Calculated properties

hydroxylated (101) face of α-cristobalite SiO2 with 4.9 OH nm⁻² present as single silanols, band of the Si-O stretch of OH bonded to Si (the lower in wavenumber of 2 such; one mode per cell) at the reacting site before the step O-Mo(NMe2)3* → O-MoH(NMe2)2* + MeN=CH2 (earlier: Mo(NMe2)4 binds at O-H and loses NMe2 as HNMe2), lateral cell size 1.6 nm² by rev-vdW-DF2 (remark: such values missed their lab check in r2SCAN+rVV10) → wave number (harmonic) 878 cm-1